Calculated properties

tetragonal SrLa2YRu [P4/mmm] by r²SCAN -> mean atomic volume 35.9 Å³/atom